DFT results

Ba2 Cs1 O5 Ta1 (Immm) was studied in r2SCAN+D3(BJ)-ATM, where its calculated direct band gap equals 3.752 eV.